DFT results

[DFT-r2SCAN] La2InGe (space group Amm2): stiffness coefficient c11 = 106 GPa, stiffness coefficient c12 = 39.0 GPa, stiffness coefficient c13 = 30.9 GPa, stiffness coefficient c22 = 93.3 GPa, stiffness coefficient c23 = 37.9 GPa, stiffness coefficient c33 = 109 GPa
[DFT-r2SCAN] TlZrF5 (space group P21/c): stiffness coefficient c46 = -22.8 GPa